Calculated properties

Q: What does PBEsol give for V2Ru2Co3Pt (Fmmm)?
A: The density of states N(E) averaged over approximately EF ± 0.4 eV is 0.950 states/eV per atom, the Hill shear modulus is 167.3 GPa, the isotropic Young's modulus in the Voigt–Reuss–Hill (VRH) scheme is 420.5 GPa, the highest Γ-point phonon frequency of the simulation cell is 296.0 cm⁻¹, the mixing enthalpy with respect to P4/mmm VRuPt2 and P4/mmm VRuCo2 is 10.67 meV atom⁻¹ and the Voigt-Reuss-Hill Poisson ratio ν_VRH is 0.257.

Task: estimate the PBEsol result for CrMoRu (Imma).
Answer: density of states N(E) averaged over approximately EF ± 0.4 eV 0.787 states/eV per atom, Hill shear modulus 118.1 GPa, isotropic Young's modulus in the Voigt–Reuss–Hill (VRH) scheme 309.9 GPa, highest Γ-point phonon frequency of the simulation cell 414.4 cm⁻¹, mixing enthalpy with respect to Fd-3m Cr2Ru and Fd-3m Mo2Ru 28.57 meV atom⁻¹ and Voigt-Reuss-Hill Poisson ratio ν_VRH 0.312

Task: estimate the LDA result for Mn4BC (I422).
Answer: density of states N(E) averaged over approximately EF ± 0.4 eV 1.153 states/eV per atom

Q: What does MGGAC give for ordered Mg0.5Zn0.5Sc (Cmmm)?
A: The density of states N(E) averaged over approximately EF ± 0.4 eV is 0.752 states/eV per atom.

Q: What does PBEsol give for Ba2RuCdO6 (C2/m)?
A: The density of states N(E) averaged over approximately EF ± 0.4 eV is 0.406 states/eV per atom, the spin polarization near the Fermi level is 72.13 %, the highest Γ-point phonon frequency of the simulation cell is 727.8 cm⁻¹ and the largest local spin magnetic moment μ_spin is 1.055 Bohr magnetons.

Q: What does BEEF-vdW give for NiRhPt4Al6 (I4/mmm)?
A: The density of states N(E) averaged over approximately EF ± 0.4 eV is 0.404 states/eV per atom.

Q: What does MS0 give for ZrScAg8 (P4/m)?
A: The density of states N(E) averaged over approximately EF ± 0.4 eV is 0.247 states/eV per atom and the mixing enthalpy with respect to I4/m ZrAg4 and I4/m ScAg4 is -9.290 meV atom⁻¹.

Task: estimate the mBEEF result for Sc2AgF8 (C2/m).
Answer: density of states N(E) averaged over approximately EF ± 0.4 eV 0.211 states/eV per atom

Task: estimate the r²SCAN result for NbW3Mo6 (Amm2).
Answer: density of states N(E) averaged over approximately EF ± 0.4 eV 0.485 states/eV per atom and highest Γ-point phonon frequency of the simulation cell 270.9 cm⁻¹

Task: estimate the LDA result for SrMnSnSb (Cmcm).
Answer: density of states N(E) averaged over approximately EF ± 0.4 eV 0.773 states/eV per atom, spin polarization near the Fermi level -34.17 % and largest local spin magnetic moment μ_spin 3.414 Bohr magnetons

Task: estimate the WC result for TiSi4TaC6 (P3m1) (under biaxial strain of +1.2% in the (10-10) plane) (remark: doubtful: the average over energy may be far from the value at the Fermi level itself, and can even change the other way).
Answer: density of states N(E) averaged over approximately EF ± 0.4 eV 0.180 states/eV per atom

Task: estimate the PBEsol result for RuAl (ruthenium monoaluminide) (P2/m) (remark: doubtful: it relaxed to a cell whose proportions differ from the given one's by over 8%).
Answer: density of states N(E) averaged over approximately EF ± 0.4 eV 0.768 states/eV per atom

Q: What does BEEF-vdW give for MgFePt2 (P4/mmm)?
A: The density of states N(E) averaged over approximately EF ± 0.4 eV is 0.600 states/eV per atom, the spin polarization near the Fermi level is -54.81 % and the largest local spin magnetic moment μ_spin is 3.090 Bohr magnetons.

Task: estimate the HISS result for HfZr2Ga3Al6 (Fmmm).
Answer: density of states N(E) averaged over approximately EF ± 0.4 eV 0.236 states/eV per atom and mixing enthalpy with respect to I4/mmm HfGaAl2 and I4/mmm ZrGaAl2 -0.093 meV atom⁻¹

Q: What does PBEsol give for Ba3PbSbSe2Br (Immm)?
A: The density of states N(E) averaged over approximately EF ± 0.4 eV is 0.153 states/eV per atom, the Hill shear modulus is 17.15 GPa, the isotropic Young's modulus in the Voigt–Reuss–Hill (VRH) scheme is 44.37 GPa, the highest Γ-point phonon frequency of the simulation cell is 134.3 cm⁻¹, the Voigt-Reuss-Hill Poisson ratio ν_VRH is 0.294 and the longitudinal acoustic velocity (polycrystalline average) is 3.215 km s⁻¹.

Task: estimate the LDA result for rock-salt ScN (Fm-3m).
Answer: density of states N(E) averaged over approximately EF ± 0.4 eV 0.042 states/eV per atom

Q: What does r2SCAN+SOC give for Ca2La4PdPt5 (I4/mmm)?
A: The density of states N(E) averaged over approximately EF ± 0.4 eV is 0.493 states/eV per atom.

Task: estimate the PBEsol result for Si6CSn3Ge2 (C2).
Answer: density of states N(E) averaged over approximately EF ± 0.4 eV 0.121 states/eV per atom, highest Γ-point phonon frequency of the simulation cell 635.2 cm⁻¹ and mixing enthalpy with respect to C2 Si6CGe5 and C2 Si6CSn5 50.61 meV atom⁻¹

Q: What does HSEsol give for La3Zn3SiGe2 (R32)?
A: The density of states N(E) averaged over approximately EF ± 0.4 eV is 0.505 states/eV per atom, the highest Γ-point phonon frequency of the simulation cell is 329.7 cm⁻¹ and the mixing enthalpy with respect to P-6m2 LaZnSi and P-6m2 LaZnGe is -0.518 meV atom⁻¹.

Task: estimate the r2SCAN+SOC result for V6Pd2CuAu (Amm2).
Answer: density of states N(E) averaged over approximately EF ± 0.4 eV 0.840 states/eV per atom and mixing enthalpy with respect to I4mm V3PdCu and I4mm V3PdAu 8.918 meV atom⁻¹

Q: What does BEEF-vdW give for Mg2Ta2IBr7 (Cm)?
A: The density of states N(E) averaged over approximately EF ± 0.4 eV is 0.399 states/eV per atom.

Task: estimate the PBEsol result for Nb2Mo (P4/mmm).
Answer: density of states N(E) averaged over approximately EF ± 0.4 eV 0.928 states/eV per atom and highest Γ-point phonon frequency of the simulation cell 254.0 cm⁻¹

Task: estimate the r2SCAN+D4 result for SiSe2F5 (C2/m).
Answer: density of states N(E) averaged over approximately EF ± 0.4 eV 0.124 states/eV per atom

Task: estimate the HISS result for GdCo3Pt2 (P6/mmm).
Answer: density of states N(E) averaged over approximately EF ± 0.4 eV 0.353 states/eV per atom, spin polarization near the Fermi level -5.62 % and largest local spin magnetic moment μ_spin 6.998 Bohr magnetons

Task: estimate the HSE06 result for AgCuAl4 (P4/mmm).
Answer: density of states N(E) averaged over approximately EF ± 0.4 eV 0.228 states/eV per atom

Q: What does rVV10 give for Co4Al2InGe (Pmmm)?
A: The density of states N(E) averaged over approximately EF ± 0.4 eV is 0.529 states/eV per atom, the spin polarization near the Fermi level is 19.40 % and the largest local spin magnetic moment μ_spin is 0.622 Bohr magnetons.

Q: What does LDA give for Nb3V3C2N4 (P3m1)?
A: The density of states N(E) averaged over approximately EF ± 0.4 eV is 0.562 states/eV per atom.

Q: What does r²SCAN give for YHfRuIr (I4/mmm)?
A: The density of states N(E) averaged over approximately EF ± 0.4 eV is 0.356 states/eV per atom, the highest Γ-point phonon frequency of the simulation cell is 221.1 cm⁻¹ and the mixing enthalpy with respect to P4/mmm YHfIr2 and P4/mmm YHfRu2 is -41.32 meV atom⁻¹.

Task: estimate the WC result for BaSrMg4Ag6 (P6/mmm).
Answer: density of states N(E) averaged over approximately EF ± 0.4 eV 0.461 states/eV per atom, highest Γ-point phonon frequency of the simulation cell 280.3 cm⁻¹ and mixing enthalpy with respect to P6/mmm SrMg2Ag3 and P6/mmm BaMg2Ag3 -1.554 meV atom⁻¹

Task: estimate the LDA (VWN) result for RhAu (P4/mmm).
Answer: density of states N(E) averaged over approximately EF ± 0.4 eV 1.514 states/eV per atom and largest local spin magnetic moment μ_spin 0.000 Bohr magnetons

Q: What does r²SCAN give for In2Ga3P3Te3 (Pmm2)?
A: The density of states N(E) averaged over approximately EF ± 0.4 eV is 0.063 states/eV per atom.

Task: estimate the AM05 result for Sr2Au4ZnAgAl4 (C2/m).
Answer: density of states N(E) averaged over approximately EF ± 0.4 eV 0.333 states/eV per atom